rev-vdW-DF2 predicts that a single Mg adatom on α-cristobalite SiO2(101) with 2.4 OSiMe3 and 2.4 OH per nm² (unreacted with the surface) (remark: the same calculation in r2SCAN+rVV10 missed its lab check; an atom lies within the surface) has an Eb = E_slab + E_atom − E_slab+atom of 0.16 eV.
rev-vdW-DF2 predicts that the elementary step cyclo[CH2CH2CH2CH2CH2]* → cyclo[CH2CH2CH2CH2CH]* + H* on η2-phase CuAl(001) with mixed Al/Cu termination (lattice setting b < c < a) has a length of the breaking C-H bond in the transition state of 1.59 Å, a magnitude of the imaginary frequency at the transition state in the rigid-slab approximation of 1086 1/cm, a net atomic Bader charges summed over the adsorbate in the transition state of -0.60 e and a ΔZPE‡ (forward) of -0.17 eV.
r²SCAN gives carbon trapped by the rhodium vacancy in rhodium silicide (RhSi) (space group Pnma, #62) (4 Si and 1 Rh around the C atom, Si of the host moved out of lattice position) a d_min(C-Si) of 1.87 Å, a d_min(C-Rh) of 2.25 Å, a distance from C to the nearest ideal Rh lattice site (vacant) of 0.99 Å and a shortest C–V_Si distance of 3.2 Å.
HSE gives a Hf_Al center in wurtzite aluminum nitride (charge -1, spin 1, about Cs symmetry, nucleus: Al with 4 N at 1.81 to 1.90 Å, 3.24 Å from the atom with the most spin, mean of 2 alike) (remark: the ground state is unsure; the sign means little, as η is near 1) a ²⁷Al nuclear quadrupole coupling constant (NQCC) of 3.52 MHz and an asymmetry of the EFG tensor of 1.